{"compound": "gaseous AuCl2", "system": "name: gold dichloride", "method": "B2GP-PLYP-D3(BJ)//ωB97X-D3(BJ)", "remark": "not checked against measurements; a ground state's spin is unsure", "adiabatic ionization energy [eV]": 10.91}
{"compound": "clean (100) surface of TiN", "system": "reaction [C6H6N]* + MoCl5 → Cl* + [C6H6N]MoCl4 at a full inhibitor layer of aniline (bound by aniline → C6H6N* + ½ H2; 4.5 per nm²), 1.78 nm² slab cell, gas phase at 10 Pa", "method": "transition-state theory on rev-vdW-DF2//r²SCAN+rVV10", "remark": "not checked against measurements; from a constrained structure, not a true saddle; in the adsorbed product the ligand only bridges to the surface; its electronic state is in doubt; other bonds change too; the adsorbed precursor is ionized, so this holds only at about one per cell; the top may be a constrained point on the way into the layer; with estimated vibrations", "common logarithm of the net per-site reaction rate in s⁻¹ at 250 °C, competition from other reactions ignored": -13.3, "common logarithm of the net per-site reaction rate in s⁻¹ at 400 °C, competition from other reactions ignored": -10.7, "common logarithm of the net per-site reaction rate in s⁻¹ at 550 °C, competition from other reactions ignored": -9.1}
{"compound": "the gas-phase dissociation nPrCOOH → CH2C(O)OH + C2H5", "system": "parent molecule: butyric acid", "method": "PBE0-D3(BJ)//ωB97X-D3(BJ)", "remark": "not checked against measurements", "bond dissociation energy (BDE) at 0 K [eV]": 3.48}
{"compound": "amorphous SiO2 with 4.1 OH per nm²", "system": "tetrakis(dimethylamido)hafnium adsorbed on a full inhibitor layer of trimethoxy(propyl)silane (bound by Si(nPr)(OMe)3 + H* → SiC5H13O2* + CH4O; 2.8 per nm²), less one molecule per cell,, 1.45 nm² cell", "method": "ωB97M-V//r²SCAN+rVV10", "remark": "not checked against measurements; one patch of a glass that a learned potential made; the slab has a lower form", "molecular adsorption energy, E(surface + molecule) − E(surface) − E(molecule) [eV]": -0.98}